Calculated properties

r²SCAN+U gives LaCo₃Cr₄O₁₂ [Im-3] an EFG asymmetry (Cr) of 0.00, an absolute value of the nuclear quadrupole coupling constant of chromium of 0.998 MHz, a highest pure quadrupole resonance frequency of chromium of 0.499 MHz, a principal EFG component Vzz at the O site of -6.37 ×10²¹ V/m², an EFG asymmetry (O) of 0.53 and an absolute value of the nuclear quadrupole coupling constant of oxygen of 3.94 MHz. r²SCAN+U gives SrCrO₃ [P2₁/m] a C11 of 284 GPa, a C12 of 90.2 GPa, a C13 of 98.4 GPa, a C22 of 323 GPa, a C23 of 88.4 GPa and a C33 of 278 GPa. r²SCAN+rVV10 gives TaH6C2O2Br3 [P-1] an energy offset between the first and second valence bands of 0.00 eV. r²SCAN+rVV10 gives Y4SiBr6 [Pbam] a first-neighbor distance r(Y–Si) of 2.71 Å and a first-neighbor distance r(Y–Br) of 2.88 Å. r²SCAN+rVV10 predicts that ordered SnTe₀.₅Se₀.₅ [Pmc2₁] has a C44 of 17.4 GPa, a C55 of 13.3 GPa and a C66 of 35.6 GPa. r2SCAN gives Ti₅AgSn₃ [P6₃/mcm] a principal EFG component Vzz at the Ag site of -2.77 ×10²¹ V/m², an EFG asymmetry (Ag) of 0.00, a principal EFG component Vzz at the Sn site of 5.46 ×10²¹ V/m² and an EFG asymmetry (Sn) of 0.79. r²SCAN+rVV10 predicts that La₆AuTe₂ [P-62m] has a normalized volume derivative of the magnetic moment, (V/M)(dM/dV) of 4.30 and a bulk modulus of 47.5 GPa. r²SCAN+U predicts that Cu₃MnO₆ [P2₁/c] has a paramagnetic Curie temperature θp of -354 K. r2SCAN predicts that VCo2Pt6 [Fmmm] has a DOS(EF) (with SOC) of 0.61 per eV per atom and a cohesive energy Ec including the spin-orbit interaction of 5.30 eV per atom. r²SCAN+rVV10 predicts that RbAuPo₂ [P4/mbm] has a m*_DOS (electrons) of 4.0 mₑ, a conduction band effective density of states Nc at 300 K of 2e+20 per cm³, an energy separation between the two lowest conduction bands of 0.00 eV, a hole effective mass of 0.93 mₑ, a density of states effective mass of holes of 1.8 mₑ and an effective density of states for holes at T = 300 K of 6.3e+19 per cm³. r2SCAN gives Zr₂CuAl₄ [Cmcm] a C44 of 84.4 GPa, a C55 of 111 GPa and a C66 of 34.5 GPa. r²SCAN+rVV10 gives Na₃BaAs₂ [Immm] a hole effective mass along [100] of 0.38 mₑ, a m*h,b of 2.0 mₑ and an effective hole mass along the crystallographic c axis of 2.2 mₑ.